Q: What does optB86b-vdW give for Ba3IrAu (space group R3) (remark: with spin-orbit coupling)?
A: The energy relative to competing phases is 55 meV per atom.

Task: estimate the r2SCAN+rVV10 result for Au2Sb (space group P-3m1) (remark: with spin-orbit coupling).
Answer: energy relative to competing phases 73 meV per atom

Task: estimate the r2SCAN+rVV10 result for AuBr2 (space group C2/m) (remark: with spin-orbit coupling).
Answer: energy relative to competing phases 54 meV per atom

Task: estimate the r2SCAN+rVV10 result for HgBi2 (space group P-3m1) (remark: with spin-orbit coupling).
Answer: energy relative to competing phases 61 meV per atom

Task: estimate the DFT-r2SCAN result for NaSrCu (space group P-3m1).
Answer: energy relative to competing phases 21 meV per atom and density of states at the Fermi level 0.55 per eV per atom

Q: What does DFT-r2SCAN give for RbAu3Sn4 (space group P4/mmm) (remark: with spin-orbit coupling)?
A: The energy relative to competing phases is 51 meV per atom.

Q: What does r2SCAN+U give for Bi2FeGaO6 (space group R3) (remark: with spin-orbit coupling)?
A: The energy relative to competing phases is 44 meV per atom.

Task: estimate the DFT-HSE06 result for AgPtO2 (space group P2/m) (remark: with spin-orbit coupling).
Answer: energy relative to competing phases 38 meV per atom